First-principles data

- amorphous SiO2 with 4.1 OH per nm², reaction C2H3O2* + H* → AcOH at a full inhibitor layer of acetic acid (bound by AcOH + OH* → C2H3O2* + H2O; 3.4 per nm²), 1.45 nm² cell: r2SCAN+rVV10 (remark: this method missed its lab check on layers' densities and losses; one patch of a glass that a learned potential made; the slab has a lower form) activation energy 1.53 eV, ΔE_rxn (adsorbed products) 0.83 eV, reaction energy including product desorption 1.66 eV, reaction energy for desorption of the gaseous product 0.82 eV
- gas-phase reaction Al(N(CH3)2)2F → AlH(N(CH3)2)F + CH3NCH2: ωB97M-V//PBE0-D3(BJ) (remark: this method missed its lab check on main-group barriers) Eyring activation enthalpy at 298 K (single step) 174.9 kJ/mol
- near-interfacial V_O in an amorphous HfO2/InGaZnO4 bilayer, both layers amorphous, 2.7 Å into the amorphous InGaZnO4 from interface 1, at a site bonded to 1 Ga + 1 In + 1 Zn: HSE06 (remark: one site in one model; one charge is only metastable; the glass itself may hold the carrier; a lower structure may be missing; this method missed its lab check; includes rebonding) ε_vert(+1→+2) − E_VBM(a-InGaZnO4) 1.51 eV, relaxation energy after the vertical transition from charge +1 to +2 1.48 eV, mass-weighted distortion ΔQ (+2/+1) 18.3 amu^½ Å
- Cu (Fm-3m), interstitial C, in the lowest form on its migration path: PBEsol (remark: this method missed its lab check) one third of the trace of the isotropic elastic dipole tensor, Tr(P)/3 (positive if the defect expands the lattice) 9.3 eV
- amorphous InGaZnO4 of low density (5.53 g/cm³), In atom (bonded to 5 O; 3.76 Å from the defect) at an O vacancy holding two H (charge 0; as two H on metals; the missing O was bonded to 4 In; nearest metals In at 2.1 Å, In at 2.3 Å, In at 2.3 Å, In at 2.5 Å and Zn at 3.5 Å): HSE06 on r2SCAN geometries (remark: such values missed their lab check, which had only other elements; a learned potential made the glass; the structure isn't a minimum in HSE06) ¹¹⁵In quadrupolar coupling constant C_Q 172 MHz
- the gas-phase reaction GeMe3(NC4H8) → GeMe3 + NC4H8, NC4H8: pyrrolidino: PBE0-D3(BJ) (remark: not checked against measurements) BDE_298 295.6 kJ/mol, ΔrS(298 K, 1 bar) 184 J/(mol K)
- neutral Be atom interacting with a neutral Tc atom in vacuum, lowest electronic state found, relative to the separate atoms: scalar-relativistic PBE0 (remark: not checked against measurements) interatomic potential at 0.1 Å 11637.6 eV, interatomic potential at 0.125 Å 8009.2 eV, interatomic potential at 0.15 Å 5789.4 eV, interatomic potential at 0.2 Å 3388.4 eV, interatomic potential at 0.25 Å 2200.8 eV, interatomic potential at 0.3 Å 1491.4 eV
- pre-reaction complex for the gas-phase abstraction reaction Al(CH3)3 + Cl → Al(CH2)(CH3)2 + HCl, doublet: PBE0-D3(BJ)//ωB97X-D3(BJ) (remark: not checked against measurements) enthalpy relative to the separated reactants at 298 K -202.8 kJ/mol